HSE run on Sc11Nb3O24 [P1] finished: theoretical Eg^dir = 4.84 eV
HSE run on antiperovskite Ca3SnO [No. 221] finished: theoretical Eg^dir = 0.35 eV
HSE run on rhombohedral Ca8Cd2As2S7 [No. 166] finished: theoretical Eg^dir = 2.09 eV
HSE run on tetragonal Li2Mg5N4 [No. 121] finished: theoretical Eg^dir = 3.17 eV
HSE run on monoclinic W3Te2Se4 [No. 15] finished: theoretical Eg^dir = 1.66 eV, theoretical SOC-corrected band gap = 1.26 eV
HSE06+D3 run on rhombohedral AlSbO3 [No. 148] finished: theoretical Eg^dir = 4.67 eV, theoretical SOC-corrected band gap = 3.67 eV, density = 4.91 g/cm^3, energy relative to competing phases = 8 meV atom⁻¹
r2SCANh run on triclinic Cu5AuGe5BO18 [No. 1] finished: theoretical Eg^dir = 2.66 eV, density = 4.01 g/cm^3, energy relative to competing phases = 66 meV atom⁻¹
HSE run on cubic Os2HfSn [No. 225] finished: theoretical Eg^dir = 1.14 eV, theoretical SOC-corrected band gap = 0.81 eV
HSE run on BSe [P-3m1] finished: theoretical Eg^dir = 3.97 eV, theoretical SOC-corrected band gap = 2.65 eV
r²SCAN run on RbAgPtS3 [P21/m] finished: theoretical Eg^dir = 0.68 eV, theoretical SOC-corrected band gap = 0.30 eV
HSE run on tetragonal NbBO4 [No. 141] finished: theoretical Eg^dir = 4.32 eV, theoretical SOC-corrected band gap = 4.29 eV
HSE run on triclinic Na3CaMg5Al3P8 [No. 1] finished: theoretical Eg^dir = 2.48 eV